DFT results

DFT (LDA) gives the (100) surface of lanthanum nickel ruthenium germanide LaNiRuGe2 [I-4m2] (6.1 Å thin film) an electronic density of states near the Fermi level (within about 0.2 eV) of 0.550 states/eV per atom.

BLYP gives the (100) surface of intermetallic ZrPd6Au2 [C2/m] (12.6 Å thin film) an electronic density of states near the Fermi level (within about 0.2 eV) of 0.521 states/eV per atom.

hybrid DFT (HSE06) gives the (001) surface of intermetallic LaIrIn2 [Cmcm] (16.3 Å thin film) an electronic density of states near the Fermi level (within about 0.2 eV) of 0.465 states/eV per atom.

GAM gives the (001) surface of HfTa5W6 [Immm] (20.5 Å film) an electronic density of states near the Fermi level (within about 0.2 eV) of 0.994 states/eV per atom.

DFT (PBEsol) predicts that the (001) surface of intermetallic BaPdZn2 [Cmcm] (3.8 Å thin film) has an electronic density of states near the Fermi level (within about 0.2 eV) of 0.228 states/eV per atom.

hybrid DFT (HSE06) gives the (10-10) surface of intermetallic BaAg2Al [P63/mmc] (11.9 Å thin film) an electronic density of states near the Fermi level (within about 0.2 eV) of 0.522 states/eV per atom.

vdW-DF-C09 gives the (11-20) surface of ruthenium iridium silicide RuIr2Si2 [P-3m1] (11.9 Å thin film) an electronic density of states near the Fermi level (within about 0.2 eV) of 0.724 states/eV per atom.

r²SCAN+rVV10 predicts that the (110) surface of intermetallic Ti2CoGa [P4/mmm] (9.8 Å thin film) has an electronic density of states near the Fermi level (within about 0.2 eV) of 0.939 states/eV per atom.

AM05 predicts that the (11-20) surface of intermetallic MgLaAu2Zn2 [P-3m1] (6.7 Å thin film) has an electronic density of states near the Fermi level (within about 0.2 eV) of 0.687 states/eV per atom.

DFT (PBEsol) gives a (110) thin film of intermetallic NbPt2 (film thickness ~10 Å) an electronic density of states near the Fermi level (within about 0.2 eV) of 0.614 states/eV per atom.

HSEsol+SOC predicts that the (100) surface of intermetallic BaPtZn3 [I4mm] (6.6 Å thin film) has an electronic density of states near the Fermi level (within about 0.2 eV) of 0.337 states/eV per atom.

r²SCAN+rVV10 gives the (110) surface of intermetallic CoNi2Ga3 [P4/mmm] (8.0 Å thin film) an electronic density of states near the Fermi level (within about 0.2 eV) of 0.548 states/eV per atom.

N12 gives intermetallic PtCu3 [R-3m] an electronic density of states near the Fermi level (within about 0.2 eV) of 0.338 states/eV per atom.

r²SCAN+SOC gives the (001) surface of padmaite (BiPdSe) (9.6 Å thin film) an electronic density of states near the Fermi level (within about 0.2 eV) of 0.473 states/eV per atom.

DFT (PBEsol) predicts that the (110) surface of titanium tantalum niobium carbide TiTa2NbC4 [P4/mmm] (8.8 Å thin film) has an electronic density of states near the Fermi level (within about 0.2 eV) of 0.271 states/eV per atom.

PBEsol+SOC gives the (001) surface of intermetallic MnGaSn [I4/mmm] (6.1 Å thin film) an electronic density of states near the Fermi level (within about 0.2 eV) of 0.868 states/eV per atom, a maximum local spin moment of 3.071 Bohr magnetons and a highest atom-resolved orbital moment mL in absolute value of 0.023 Bohr magnetons.

DFT (PBEsol) predicts that the (11-20) surface of La2Zr3Zn2 [R3m] (10.2 Å film) has an electronic density of states near the Fermi level (within about 0.2 eV) of 1.141 states/eV per atom.

r²SCAN+rVV10 gives the (110) surface of intermetallic Sc4RuAg3 [P4/mmm] (11.5 Å thin film) an electronic density of states near the Fermi level (within about 0.2 eV) of 0.798 states/eV per atom.

HLE17 gives the (10-11) surface of HfCu2 [P6/mmm] (20.1 Å film) an electronic density of states near the Fermi level (within about 0.2 eV) of 0.626 states/eV per atom.

vdW-DF3-opt2 gives the (10-10) surface of TiNb2Ru3 [P-3m1] (7.6 Å film) an electronic density of states near the Fermi level (within about 0.2 eV) of 0.873 states/eV per atom.

DFT (PBEsol) gives the (11-20) surface of titanium indium nitride Ti2In2N [R-3m] (10.9 Å thin film) an electronic density of states near the Fermi level (within about 0.2 eV) of 0.596 states/eV per atom.

DFT (PBEsol) predicts that a (11-20) thin film of intermetallic RhPd (film thickness ~10 Å) has an electronic density of states near the Fermi level (within about 0.2 eV) of 1.787 states/eV per atom.

DFT (PBEsol) gives the (101) surface of MgLa2Co2 [P4/mbm] (8.7 Å film) an electronic density of states near the Fermi level (within about 0.2 eV) of 0.859 states/eV per atom.

HSE12 predicts that the strontium indium phosphide SrInP [P4/nmm] has an electronic density of states near the Fermi level (within about 0.2 eV) of 0.148 states/eV per atom.